Compound; Symmetry; Theory; Result
orthorhombic P1 Te1 Y1; Pnma, #62; r²SCAN; V/N 24 Å³/atom
monoclinic Cl5 Hg1 Ni1; C2/c, #15; HSE06; "theoretical direct band gap 1.30 eV; theoretical band gap including spin-orbit coupling 1.27 eV"
La3Pt3Zn; Cmcm; r²SCAN; "imaginary part of the interband dielectric function at 0.5 eV 81; imaginary part of the interband dielectric function at 0.75 eV 43; imaginary part of the interband dielectric function at 1 eV 39; imaginary part of the interband dielectric function at 1.25 eV 30; imaginary part of the interband dielectric function at 1.5 eV 27; imaginary part of the interband dielectric function at 2 eV 15"
monoclinic Cu2 Mn1 S2 Sn1 Te2; C2, #5; r2SCAN shifted to the HSE06 gap; "theoretical blueshift of the absorption onset from the bandgap 0.03 eV; absorption threshold for vertical transitions at α = 10 μm⁻¹ 1.59 eV; direct absorption coefficient at 589 nm 17 per μm; photovoltaic efficiency limit of a 0.5 μm film from direct optical transitions 30.1 %"